ordered Al₀.₂₅In₀.₅Ga₀.₂₅P₀.₇₅Sb₀.₂₅ [No. 6], +1.6% biaxial strain in the (001) plane, other dimensions held | WC | calculated minimum direct energy gap 0.341 eV
CsCuF6 [R-3] | AM05 (remark: doubtful: the cell may not be fully relaxed) | average electron effective mass 3.88 m_0
ordered ScAgCuIn₀.₅Ga₀.₅ [No. 115] | PET-MAD-S 1.6 (machine-learned potential) | second-order elastic constant C44 53.33 GPa | Poisson's ratio (Voigt–Reuss–Hill average) 0.343 | longitudinal sound speed in the polycrystalline material 4.191 km s⁻¹ | transverse elastic wave velocity in the polycrystal 2.047 km s⁻¹ | Debye temperature from elastic constants 266.8 K
NbHfSTe₃ [No. 156] | optPBE-vdW | heat of formation -0.75 eV atom⁻¹
V2Nb2S5Se3 [Pm], no spin | r2SCAN+D3(BJ) (remark: doubtful: it includes the strain energy of another functional's geometry) | energy difference E − EFM (reference initialized as FM) 196.9 meV per V atom
ordered Sn₀.₅Ge₀.₅GaP₂ [No. 42] | r²SCAN | density ρ 4.413 g/cm3 | average nearest-neighbor distance 2.384 Å | lattice constant a 7.687 Å | lattice constant b 9.074 Å | c-axis lattice parameter 9.811 Å | mean Ga-site bond distance (CN = 4) 2.430 Å
VNb₃C₂N₂ [No. 156] | HSE | B0 317 GPa
LuOH [No. 166] | GAM | B0 113 GPa
COS [No. 160], at 8 GPa | HSE06+D3 | relative volume change -35.54 %
TiGeO₄ [No. 65], on the lattice of SnGeO4 | SevenNet-0 (machine-learned potential) | isotropic shear modulus μ (Hill approximation) 90.45 GPa | Hill-averaged Young's modulus 222.8 GPa | Poisson's ratio (Voigt–Reuss–Hill average) 0.232 | longitudinal sound speed in the polycrystalline material 7.520 km s⁻¹ | transverse elastic wave velocity in the polycrystal 4.444 km s⁻¹ | Debye temperature from elastic constants 656.1 K
Ti₂SnPtS₈ [No. 10] | LDA | average DOS within approximately ±0.4 eV of the Fermi level 0.272 states/eV per atom
NiZr₄N₅ [No. 87] | HSE | calculated Eg 0.00 eV
GaAsAl₄N₂P₄ [No. 8] | PET-OMAD-S (machine-learned potential) (remark: without LO-TO splitting) | highest optical phonon frequency at Γ 790 1/cm
VCrPt6 [P-6m2] | HISS (remark: doubtful: the cells may be in different spin or electronic states, so their differences needn't come from the stated change) | volume 15.1 Å^3/atom
Mg₂Sc₂MnS₆ [No. 12] | rSCAN | maximum local spin moment 4.406 μB
InGaAl10N10As2 [P1] | HSE (remark: doubtful) | calculated minimum direct energy gap 0.361 eV
Fe₅Co₆Ga [No. 65], +2.25% shear strain between [001] and [010] | GGA-PBEsol | magnetic moment 1.93 μB per atom
WHfS₂Te₂ [No. 164] | HSE06+D3(BJ) | calculated Eg 0.00 eV
Ni₅Si [No. 65], +1.6% biaxial strain in the (001) plane, other dimensions held | GGA-PBEsol | average DOS within approximately ±0.2 eV of the Fermi level 1.190 states/eV per atom | degree of spin polarisation around EF -26.38 % | maximum local spin moment 0.184 μB | strain energy per atom 7.394 meV atom⁻¹ | mean in-plane stress σ∥ (positive = tensile) 7.437 GPa
WRh [No. 38] | LDA | average DOS within approximately ±0.4 eV of the Fermi level 0.855 states/eV per atom
UNi₄In [No. 216], +1.5% uniaxial strain along [110] | SevenNet-0 (machine-learned potential) | strain energy per atom 0.757 meV atom⁻¹ | uniaxial stress (+ tensile, − compressive) 1.127 GPa
ordered VS₀.₅Se₁.₅ [No. 31], +3% biaxial strain in the (001) plane | HSE | calculated Eg 0.00 eV
MoSe₃ [No. 74] | GGA-PBEsol | reflectance (589 nm) 48.44 % | refractive index at 589 nm 2.577 | extinction coefficient k at 589 nm 2.683 | refractive index at 193 nm 1.781 | extinction coefficient k at 193 nm 1.428
InAlB2As4 [I-42m] | r²SCAN | B0 90 GPa